1. the aqueous equilibrium [MoO2(OH)2(H2O)] + C7H6O3 ⇌ [MoO2(C7H5O3)(OH)(H2O)] + H2O, ligand, in any protonation state: salicylate: DLPNO-CCSD(T)/CBS//B3LYP-D4 plus ωB97M-V/SMD solvation with no outer waters (remark: not checked against measurements, and ωB97M-V/SMD's mean absolute error on binding constants is 8.1 log units) log K value for the reaction at 25 °C 2.0
2. the reaction Cu(acac)2* → Cu(acac)* + acac* on Al-terminated θ-CuAl2(001) precovered with 5.5 CH3 per nm², 1.83 nm² cell, acac: acetylacetonate: harmonic transition-state theory on rev-vdW-DF2 (remark: this method missed its lab check on clean surfaces' barriers; the saddle has no imaginary mode on a rigid slab; the surface itself rearranges; the layer rearranges into a higher form than its reference, and a lower one may exist; may be too fast, as any rise to the separated fragments isn't counted) log10 of the reactive uptake coefficient at 300 °C, excluding site blocking by the layer 0.0
3. N$_{2}$H$_{4}$ + Cl → NH$_{2}$NH + HCl reaction with all species adsorbed on Mo(111): harmonic transition-state theory on rev-vdW-DF2 (remark: this method missed its lab check on barriers; freeing the products takes more than this barrier; a reactant or product has no intact minimum) log10 of the site-normalized forward rate constant in s⁻¹ at unit coverages, 200 °C 0.3, log10 of the site-normalized forward rate constant in s⁻¹ at unit coverages, 300 °C 2.6, log10 of the site-normalized forward rate constant in s⁻¹ at unit coverages, 400 °C 4.2
4. melt-quenched amorphous InGaZnO$_{4}$ (quench rate 270 K/ps), In atom (bonded to 6 O at 2.06 to 2.52 Å), defect-free, quenched sample 8: HSE06 on r2SCAN geometries (remark: such values missed their lab check, which had only other elements; a learned potential made the glass) ¹¹⁵In C_Q 233 MHz
5. isolated system of one neutral lithium atom and one neutral silicon atom, lowest electronic state found, the interaction energy over the bare nuclei's repulsion: scalar-relativistic r2SCAN (remark: not checked against measurements) V(r)/[Z₁Z₂e²/(4πε₀r)] at a separation of 0.25 Å 0.288, V(r)/[Z₁Z₂e²/(4πε₀r)] at a separation of 0.3 Å 0.248, V(r)/[Z₁Z₂e²/(4πε₀r)] at a separation of 0.35 Å 0.214, V(r)/[Z₁Z₂e²/(4πε₀r)] at a separation of 0.4 Å 0.183, V(r)/[Z₁Z₂e²/(4πε₀r)] at a separation of 0.45 Å 0.154, V(r)/[Z₁Z₂e²/(4πε₀r)] at a separation of 0.5 Å 0.129
6. AlH2(CH3CH(CH3)O) adsorbed on Al-terminated γ-TiAl(110): RPBE//rev-vdW-DF2 (remark: the same calculation in rev-vdW-DF2 missed its lab check; some starts fell apart, so it may be short-lived) chemisorption or physisorption energy (negative if bound) -1.61 eV, formation energy ΔE$_{f}$ with respect to solid aluminum and gaseous CH$_{4}$, H$_{2}$O and H$_{2}$ 1.13 eV
7. a bilayer of GaSe-type Ga2SSe (Se-Ga-Ga-S from the bottom) on H-MoTe2 sliding from AbA BccB to AbA CaaC stacking, sites lettered from the bottom, anions in capitals, strained to a common lattice: optB86b-vdW (remark: not checked against measurements) lattice constant 3.596 Å, electrostatic potential step change (top − bottom, in vacuum) 69.2 mV, switchable 2D sheet polarization (half the size of the change in dipole per area normal to the plane) 0.306 pC/m
8. Al(CH3CH(CH2)CH3)(EtCp) adsorbed on Al/Ir-terminated IrAl(110): optB88-vdW//rev-vdW-DF2 (remark: the same calculation in rev-vdW-DF2 missed its lab check) formation energy relative to Al(s), CH$_{4}$(g) and H$_{2}$(g) 6.21 eV